DFT results

formula; system; method; remark; result
α-quartz SiO2(0001) with 9.7 F per nm²; etch step (*O)2SiF2 + HF(g) → (*O)SiF3 + *OH (HF breaking the Si-O back bond), 1.44 nm² cell; RPBE//r2SCAN+rVV10; not checked against measurements; "energy of adsorption before reaction (negative = favourable) 0.00 eV; reaction energy from separated reactants to product 0.27 eV; reaction energy ΔE at the best site identified (product minus isolated reactants) -0.09 eV"
clean Si(100) p(2×2) with asymmetric dimers; etch step COF2(g) → COF (on 2 Si) + F (on 1 Si) (COF2 breaking its C-F bond), lateral cell area of 1.18 nm²; rev-vdW-DF2//r2SCAN+rVV10; not checked against measurements; "adsorption energy of the reactant in the initial state, negative when bound -1.44 eV; reaction energy from the separated reactants to the product -2.90 eV"
β-Si₃N₄(0001) with a NH₂ coverage of 6.0 nm⁻² and a NH coverage of 6.0 nm⁻²; etch step (*N)2(*NH)Si(NH2) + HF(g) → (*N)(*NH)SiF(NH2) + *NH (HF breaking the Si-N back bond (to *N), with a neighbouring group of the surface as the proton's relay), lateral cell area of 1.50 nm²; r2SCAN+rVV10; not checked against measurements; adsorption energy of the reactant in the initial state, negative when bound -0.77 eV
clean Si(001)-2×1; "reaction SiH3CH3(g) → SiH2CH3* + H* (dissociative adsorption; SiH2CH3 goes to the Sn atom and H to the Si atom) at the two atoms of one dimer (bare Si and bare Sn), 2.36 nm² cell"; RPBE//r2SCAN+rVV10; not checked against measurements; "ΔE_ads before reaction (negative if bound) -0.08 eV; ΔE_rxn from the separated reactants to the product, at the most favourable site found -0.99 eV"
amorphous HfO₂ surface with an F coverage of 6.7 nm⁻²; etch step *HfF4 + HCl(g) → *HfF4-Cl + H (on 1 O) (HCl splitting its H-Cl bond), initial Hf site coordination: 3 O at 1.96/2.03/2.03 Å + 4 F at 2.16/2.18/2.25/2.43 Å, A_cell = 1.19 nm²; RPBE//r2SCAN+rVV10; "not checked against measurements; one patch of a glass that a learned potential made; one site of one small amorphous model; the surface is metastable, as it has a lower form"; adsorption energy of the reactant in the initial state, negative when bound -0.18 eV
otherwise H-terminated Si(001)-(2×1) with rebonded SB steps; reaction SiH2Cl2(g) → SiH2Cl* + Cl* (dissociative adsorption) at two neighbouring rebonded atoms at a step's foot (bare Ge and bare Ge), 4.73 nm² slab cell; rev-vdW-DF2//r2SCAN+rVV10; not checked against measurements; "ΔE_ads before reaction (negative if bound) -0.61 eV; reaction energy relative to the separated reactants -1.80 eV"